Calculated properties

Crystal; Symmetry; System; Method; Remark; Result
α-Al2O3(0001) bearing 15.3 bridging OH per nm² (hydroxylated); -; reaction O-H* + Al2Me6 → O-Al2Me5* + CH4 (first ligand exchange), calculated in a cell of 1.37 square nanometers; rev-vdW-DF2//r2SCAN+rVV10; not checked against measurements; "reaction energy from separated reactants to separated products -2.15 eV; net energy change from isolated reactants to isolated products at the most favorable site examined -2.25 eV; reaction energy ΔE from non-interacting reactants to adsorbed products, desorption not included -2.36 eV; desorption energy E_des of the gaseous product 0.21 eV"
ordered Hf0.5Zr0.5O2; #7; pair made of a titanium-for-hafnium substitution and a lanthanum-for-hafnium substitution, polar orthorhombic phase, Hf and Zr in alternate (001) planes, charge 0, spin 1/2, about C1 symmetry, nucleus: Zr with 7 O at 2.03 to 2.24 Å, 3.21 Å from the atom with the most spin; DFT-HSE06; "hardly checked against measurements for such a metal; a lower, rearranged state exists; the isotropic part is numerically unsure by about 3 MHz; the isotropic part lacks core polarization"; "zirconium-91 principal hyperfine coupling (smallest in magnitude) 2.88 MHz; intermediate-magnitude principal value of the ⁹¹Zr hyperfine tensor 3.58 MHz; largest-magnitude principal value of the ⁹¹Zr hyperfine tensor 3.95 MHz"
AlP; F-43m; in shear on (111) along [1-10], other stresses relaxed; DFT-PBEsol; the same calculation in r2SCAN missed its lab check; ideal shear strength τ_max (first peak of true stress vs. strain) 6.55 GPa
pre-reactive complex of the abstraction RuH2(PF3)4 + CH3 → RuH(PF3)4 + CH4 in the gas phase; -; doublet state; r2SCAN-D4//ωB97X-D3(BJ); not checked against measurements; H_rel (298 K, separated reactants as zero) -3.3 kJ mol⁻¹
a Ga vacancy near the interface of pseudomorphic In0.5Ga0.5As on InP(001); -; 8.1 Å into the In0.5Ga0.5As from interface 1, at a site bonded to 4 As; HISS; "one site in one model; a metastable level in HSE06; the defect moves or rebonds away from this site; the same calculation in HSE06 missed its lab check"; (+3/+2) charge transition level above the VBM of In0.5Ga0.5As 0.37 eV
trigonal W2C; #162; one F atom captured by the C monovacancy, minimum-energy C position, F coordination: 6 W + 1 C; RPBE on rescaled r2SCAN geometries; "not checked against measurements; includes the vacancy's move to another kind of site"; "binding energy of interstitial fluorine to the vacancy excluding ZPE (positive for attraction) 0.08 eV; Eb(F–vacancy) for interstitial F (positive = bound, incl. r²SCAN ZPE) 0.06 eV"
In-Ga-O in the amorphous phase (In:Ga at. ratio 2:1); -; O atom (bonded to 1 In and 2 Ga at 1.84 to 2.13 Å), pristine structure from quench run 6; HSE06 on r2SCAN geometries; "such values missed their lab check; a learned potential made the glass"; nuclear quadrupole coupling constant C_Q of ¹⁷O 6.11 MHz
amorphous GeS2; -; reaction Ge-S + HCl → Ge-Cl + H-S of one molecule with one Ge-S bond, at one 2.35 Å bond picked for a low transition state, with the attacked Ge bonded to 2 S, and the leaving S to 2 Ge at an angle of 83° to the bond, at the transition state; r2SCAN+rVV10; "a learned potential made the glass; the attacked bond doesn't fully break"; "Bader atomic charge Q of the attacked germanium centre 0.93 e; partial charge (Bader) on the leaving S -0.76 e; Bader charge on the Cl atom of the molecule -0.42 e; Bader charge of the transferred hydrogen 0.36 e"
Ga substituting for Al near the a-Al2O3/a-InGa3Zn2O8 interface; -; 0.2 Å into the amorphous InGa3Zn2O8 from interface 1, at a site bonded to 5 O, Fermi level at the VBM of amorphous InGa3Zn2O8, against α-Ga and fcc Al; DFT-HSE06; "one site in one model; a hybrid's energy for a metal is a doubtful reference; not checked against measurements"; formation energy for a defect charge of 0 2.98 eV
atomic H adsorbed on Ru(10-15) precovered with 1.8 dmpd per nm²; -; 1.69 nm² cell, dmpd: 2,4-dimethylpentadienyl; r2SCAN+rVV10//rev-vdW-DF2; "the same calculation in rev-vdW-DF2 missed its lab check on clean surfaces; the clean surface's cell may differ in width"; ΔΔE_ads vs. clean surface (positive = weaker binding) -0.02 eV
amorphous multicomponent oxide with In, Ga and Zn cations in a mole ratio of 1:4:1; -; "Ga atom (bonded to 4 O; 2.80 Å from the defect) at interstitial H (charge -1; as H on metal; nearest metals In at 1.9 Å, In at 2.1 Å, Ga at 2.8 Å, In at 3.0 Å and Ga at 3.0 Å)"; DFT-r2SCAN; "such values missed their lab check; a learned potential made the glass; usually not the lowest form at this charge"; "⁷¹Ga quadrupole coupling constant (C_Q) 11.3 MHz; asymmetry parameter of the nuclear quadrupole interaction 0.89"
m-HfO2; -; pair made of interstitial nitrogen and a niobium-for-hafnium substitution, charge -1, spin 1/2, about C1 symmetry, nucleus: N with 1 O at 1.43 Å, 1 Nb at 2.10 Å and 2 Hf at 2.12 to 2.18 Å, part of the defect, 2.1 Å from the atom with the most spin; PBEsol on HSE06 geometries; this charge is never the stable one; "¹⁴N isotropic hyperfine coupling constant -2.68 MHz; dipolar hyperfine coupling T of ¹⁴N (A∥ = A_iso + 2T) 1.25 MHz; e²Qq/h (¹⁴N) 6.84 MHz; net spin within the atom's Voronoi cell 0.029 electrons"
Pb2ZrTiO6; R3m; Ag on Ti's site, with the pure elements as reservoirs; r2SCAN with HSE06 band edges; not checked against measurements; preferred defect charge q with the electron chemical potential at mid-gap -3 e
outdiffusion of oxygen at the CoSi2(111) surface with Si termination; -; O overlayer of areal density 10.1 nm⁻² (5 atoms per cell), most weakly held atom rising from its optimal site 2.58 to 5.16 Å beneath the surface to its optimal site no more than 2.58 Å beneath it, remainder left adsorbed; rev-vdW-DF2; "not checked against measurements; the thin clean slab is slightly more stable with its upper planes slid; the layer reconstructs the surface, and other reconstructions may be lower; metastable, as a structure with a displaced host atom lies lower; the saddle leads to a state with a displaced host atom; not the effective barrier, as the route passes a lower minimum that would trap the atom"; ETS − EIS without zero-point energy 0.39 eV
luzonite-type Ga0.75Al0.25As; -; carbon-for-gallium substitution, ordered alloy, at the chemical-potential limit that minimizes the defect formation energy, μ_C = 0 eV and μ_Ga = -0.9 eV referenced to the elements; r2SCAN with HSE06 band edges; not checked against measurements; "formation energy E_f of the defect with charge +1 for a Fermi level at the top of the valence band 3.24 eV; formation energy E_f of the defect with charge 0 for a Fermi level at the top of the valence band 4.30 eV; formation energy E_f of the defect with charge -1 for a Fermi level at the top of the valence band 5.67 eV; formation energy ΔEf with the Fermi level at the center of the bandgap 4.08 eV"
α-quartz GeO2; #152; pair made of a phosphorus-for-germanium substitution and an aluminum-for-germanium substitution, charge +1, spin 1/2, about C1 symmetry, nucleus: O with 1 Al at 1.71 Å and 1 Ge at 1.73 Å, 2.7 Å from the atom with the most spin; r2SCAN on HSE06 geometries; HSE06, which gave the structure, may spread the hole too far; "¹⁷O quadrupolar coupling constant CQ -4.75 MHz; net spin within the atom's Voronoi cell 0.160 electrons"
the first intermediate in the aqueous cleavage of the Ti-O bond of Ti(OH)3-OTi(OH)3 (a cluster model of TiO2) by two HF; -; "3 further explicit waters, etchant at 1 mol/L, its parts already together, a path on which the metal first binds the new group; at this point: with the bond whole and a new group other than water on the metal"; ωB97M-V/SMD//B3LYP-D4; -; "Ti-O Wiberg bond order (bond to the leaving group) 0.65; Ti–F Wiberg index for the newly created bond 0.64"
monoclinic (P21/c) HfO2 with La on 12.5% and Si on 6.25% of cation sites and compensating vacancies on 3.12% of O sites; -; no applied stress, one SQS realization with cell contents Hf26La4Si2O62; HSE06 on r2SCAN+rVV10 geometries; "not checked against measurements; a more distorted form of the stress-free monoclinic phase is lower"; energy relative to the polar orthorhombic Pca2_1 phase -3.3 meV per formula unit
(-111) crystal plane of beta-phase ZrF4, as a surface; -; reaction Zr(OCH3)3* + F* + Si(CH3)3(OCH3)(g) → Zr(OCH3)4* + SiF(CH3)3(g) at a top Zr atom (originally bonded to 6 F), simulation cell with a 1.80 nm² cross-section parallel to the surface; rev-vdW-DF2//r2SCAN+rVV10; "not checked against measurements; a state may be metastable"; ΔE_uptake of the ligand -0.06 eV
A-type La2O3; -; pair made of an oxygen-site vacancy and a hafnium-for-lanthanum substitution, charge 0, spin 1/2, on the O site with 4 La at a mean 2.39 Å, about Cs symmetry, nucleus: La with 6 O at 2.34 to 2.76 Å, 3.86 Å from the atom with the most spin; PBEsol on HSE06 geometries; "hardly checked against measurements for such a metal; this charge is never the stable one; the orbital term is left out, and may be large; the isotropic part lacks core polarization"; "isotropic HFCC for lanthanum-139 59.4 MHz; ¹³⁹La dipolar hyperfine term A_dip (A∥ = A_iso + 2A_dip) 11.3 MHz"
amorphous multicomponent oxide with In, Ga and Zn cations in a mole ratio of 2:1:1; -; "O atom (bonded to 4 In; 2.86 Å from the defect) at an O vacancy holding two H (charge 0; as two H on metals; the missing O was bonded to 1 In, 2 Ga and 1 Zn; nearest metals Ga at 1.7 Å, Zn at 1.8 Å, In at 2.2 Å, Ga at 3.1 Å and In at 3.7 Å)"; DFT-r2SCAN; "not checked against measurements; a learned potential made the glass; with the core hole its sign may differ"; "O 1s binding energy shift without final-state effects, relative to the O average in the defect-free film -0.11 eV; initial-state chemical shift of the O 1s XPS binding energy from the same atom's defect-free value -0.10 eV"
arsenic diffusion in bulk face-centered cubic iridium; -; -; RPBE; the same calculation in r2SCAN missed its lab check; vacancy-mediated migration barrier of substitutional As on Ir sites, as an As–vacancy pair 1.87 eV
Zn2SnO4 (P4122) doped with W on 6.25% of the Sn sites (7.7×10²⁰ cm⁻³); -; neutral dopants arranged periodically, fixed undoped r2SCAN cell, without spin-orbit interaction; TASK on r2SCAN geometries; "the same calculation in HSE06 missed its lab check; the band is ill-defined, so it's taken as rigid; dopant states pin the Fermi level, so the carrier count is an estimate"; "EF relative to the VB edge 3.499 eV; blue shift of the absorption edge 0.599 eV"
diamond cubic Si; -; pair made of indium on a lattice site and carbon on a lattice site, total magnetization (μB): 1 for q = 0, 0 for q = -1; DFT-HSE06; "depends on the cell's size; from an extrapolated curve; such values missed their lab check"; "Franck–Condon energy EFC in final charge state 0, from the ground-state geometry of initial charge state -1 0.03 eV; Huang–Rhys factor in charge state 0, starting from the geometry of charge state -1 1.5"
MoF6(a) → MoF5(a) + F(a) on the Mo(321) surface with a preadsorbed fluorine density of 10.8 atoms/nm²; -; 1.11 nm² of surface per periodic cell; harmonic transition-state theory on optB88-vdW//rev-vdW-DF2; "the same calculation in rev-vdW-DF2 missed its lab check on clean surfaces' barriers; any barrier to entering the layer is left out; may be too fast, as any rise to the separated fragments isn't counted"; log₁₀ of the reaction probability per gas-surface collision at 300 °C, without blocking by the layer 0.0
In-Ga-O in the amorphous phase (In:Ga at. ratio 1:1); -; "O atom (bonded to 1 In and 2 Ga; 3.33 Å from the defect) at an O vacancy with one H 2.1 Å away (charge -1; as H on metal; the missing O was bonded to 3 Ga; the metals nearest to the vacant site are Ga at 1.7 Å, In at 1.7 Å, Ga at 2.7 Å, Ga at 3.3 Å and Ga at 3.4 Å)"; HSE06 on r2SCAN geometries; "such values missed their lab check; a learned potential made the glass; metals trap two of the electrons, and in HSE06 such forms are almost never as stable as charge +1; includes a lasting rearrangement of the glass"; nuclear quadrupole coupling constant C_Q of ¹⁷O 3.72 MHz
Ga-Zn-O in the amorphous phase (Ga:Zn at. ratio 2:1); -; "Zn atom (bonded to 4 O; 3.39 Å from the defect) at an O vacancy holding two H (charge +2; as one H on metal and a hydroxyl; the missing O was bonded to 2 Ga and 1 Zn; nearest metals Zn at 1.7 Å, Ga at 1.8 Å, Ga at 3.1 Å, Ga at 3.3 Å and Ga at 3.3 Å)"; DFT-r2SCAN; "such values missed their lab check; a learned potential made the glass; includes a lasting rearrangement of the glass"; "⁶⁷Zn quadrupolar coupling constant C_Q 27.9 MHz; asymmetry parameter of the nuclear quadrupole interaction 0.63"
SiClI2/Mo5Si3(110) (Si-terminated); -; -; rev-vdW-DF2; -; "shortest bond between an Si atom of the adsorbate and an Si atom of the surface 2.54 Å; d_min(I–Mo), adsorbate I to surface Mo 2.81 Å; d_Cl–Si of the adsorbed species 2.17 Å; d_Si–I of the adsorbed species 2.89 Å"
pristine monoclinic WO3(001); -; recoil ejection of WO from the surface, WO with 5 W-O bonds to the surface given a translational kick straight out along the normal, its W starting 1.65 Å under the highest atom, in a 1.08 nm² cell at 0 K; HSE06 on r2SCAN geometries; not checked against measurements; single-point removal energy of neutral WO with no geometry optimization 19.46 eV
(100) crystal plane of beta-phase ZrF4, as a surface; -; ligand transfer F* + Hhfac → hfac* + HF, which hands hfac to a top Zr atom (originally bonded to 6 F), simulation cell with a 1.54 nm² cross-section parallel to the surface; RPBE//r2SCAN+rVV10; "r2SCAN+rVV10 missed its lab check on barriers; a more strongly bound state lies off this path"; overall activation energy with desorption included, taken as the largest climb from any state to a later one 1.03 eV
cubic RhAl; #221; freestanding (110) thin film (t = 5.05 nm), 24-layer slab at 300 K, current in the [001] direction; PBEsol + non-self-consistent spin-orbit coupling on rescaled r2SCAN geometries; not checked against measurements; "ballistic conductance per unit width at E − EF = -0.2 eV 27.1 G₀/nm; ballistic conductance per unit width at E − EF = -0.1 eV 29.1 G₀/nm; ballistic conductance per unit width at E − EF = +0.1 eV 33.9 G₀/nm; ballistic conductance per unit width at E − EF = +0.2 eV 39.7 G₀/nm"
the aqueous cleavage of the Si-O bond of Si(C(CH3)3)(CH3)2-OSiH3 (a cluster model of a silylated oxide or low-k film) by water; -; 3 further explicit waters, in pure water, direct path with no adduct; ωB97M-V/SMD//B3LYP-D4; this method missed its lab check; "Gibbs energy change ΔG for forming the prereaction complex from the separated reactants at 25 °C 18.2 kJ mol⁻¹; ΔGTS vs. isolated reactants (Si–O formation + Si–O scission + 4 H transfers, T = 25 °C) 159.5 kJ mol⁻¹; ΔG(separated reactants → product complex) at 25 °C 28.3 kJ mol⁻¹"